Computed values

CoCrS₂Br₂ (space group P2₁/m) by vdW-DF -> net magnetization 0.50 μB per atom
ruthenium tin selenide (RuSnSe), thin (010)-oriented layer, about 9 Å thick (on the ordered crystal's own axes) by LDA -> near-Fermi-level density of states (DOS, window half-width ≈ 0.2 eV) 0.649 states/eV per atom
Sc-Pt-Ag-Cu compound Sc₄Pt₂AgCu (space group R3̄m), point defect V_Cu⁰, 32-atom cell by HSE06 -> near-Fermi-level density of states (DOS, window half-width ≈ 0.4 eV) 0.516 states/eV per atom
Rh-Ni-In compound Rh₂NiIn₃ (space group P3̄m1) by PBEsol -> formation energy per atom -0.31 eV per atom
SrRhGeSi₂ (space group I4mm), point defect V_Sr⁰, 25-atom cell, from the pure elements by PBEsol -> ΔEf 3.81 eV
LiNbO3-type MgTiO3 (space group R3c) by HISS -> calculated widest gap in the density of states around EF 5.997 eV, calculated HOMO-LUMO gap 5.997 eV [measured: MgTiO3 (R-3): band gap 3.7 eV (298 K)]
Cd₂BiSbAs₂O₁₀ (space group P1) by MACE-MPA-0 (machine-learned potential) -> shear sound speed (polycrystalline) 1.975 km/s, θD^el 263.1 K
Fe-Co-Ga compound FeCo₂Ga (space group Fm3̄m), point defect Cr_Fe, 25% Cr by WC -> near-Fermi-level density of states (DOS, window half-width ≈ 0.4 eV) 0.599 states/eV per atom, spin polarisation of the electronic states near the Fermi level 29.80 %, total magnetic moment per cell 18 μ_B, largest atomic spin magnetic moment 2.719 μ_B
Rh-Ni compound Rh₂Ni₃, thin (0001)-oriented layer, about 10 Å thick ({111} on the underlying cubic axes), with Co for the outermost Ni by HSE06 -> net magnetization 1.38 μB per atom
Ti-Pt compound Ti₂Pt₃ (space group Cmcm), (0 1 0) face, 7.1 Å film by HSE06 -> near-Fermi-level density of states (DOS, window half-width ≈ 0.2 eV) 0.399 states/eV per atom
Zr-Bi compound ZrBi (space group P2₁3) by r2SCAN -> near-Fermi-level density of states (DOS, window half-width ≈ 0.4 eV) 0.461 states/eV per atom
TaPt₃S₄Se₄ (space group P3m1) by r²SCAN+D3(BJ) -> near-Fermi-level density of states (DOS, window half-width ≈ 0.4 eV) 0.201 states/eV per atom
silver copper aluminum sulfide (AgCuAl₂S₄) (space group I4̄2m) by HSE06 -> calculated minimum direct band gap 2.583 eV, directionally averaged hole effective mass (harmonic mean) 0.629 m_0
Co-Pd-Ni compound Co₃Pd₂Ni₃ (space group R3m) by EAM (force field) -> average volume per atom 12.2 Å³ per atom
Mo2Rh2Pt5 (space group C2/m) by PET-MAD-S 1.6 (machine-learned potential) -> formation energy per atom -0.28 eV per atom
PoSe₃(0 0 1) slab (space group Im3̄m), 8.8 Å film by WC -> near-Fermi-level density of states (DOS, window half-width ≈ 0.2 eV) 0.681 states/eV per atom
InGa₃TeSe₃ (space group P1), point defect V_Ga⁰ (site 5 of 6), 32-atom cell by HSE06+D3(BJ) -> calculated widest gap in the density of states around EF 1.189 eV, calculated HOMO-LUMO gap 0.000 eV
La-Pt compound LaPt, thin (110)-oriented layer, about 13 Å thick by PBEsol -> a 4.188 Å, unit-cell edge length b 5.923 Å, mean distance to the closest neighbouring atom 2.876 Å, vertical distance between the top and bottom atoms 10.51 Å
Ni-Ag-Al compound NiAg₄Al₅ (space group Pm), point defect Si_Al (site 1 of 5), 1 in 20 by r2SCAN -> near-Fermi-level density of states (DOS, window half-width ≈ 0.4 eV) 0.270 states/eV per atom
Sr₄SnSiO₈ (space group F222) by AM05 -> me* 0.45 m_0
epsilon-Ni₃N by r²SCAN-L -> near-Fermi-level density of states (DOS, window half-width ≈ 0.4 eV) 0.710 states/eV per atom
Pd₈SbSe₂(1 0 0) slab (space group C2/m), 13.9 Å film by HSE06 -> calculated E_gap 0.00 eV
rubidium sodium rhodium chloride (Rb₂NaRhCl₆) (space group P3̄m1), (101̄0) face, 6.0 Å film by LDA -> electron affinity χ 3.61 eV
Fe11Si5 (space group Pm-3m), Co substituting for Fe (next to 3 Fe and 5 Si), 1 in 22 by MACE-MPA-0 (machine-learned potential) -> substitution energy -0.21 eV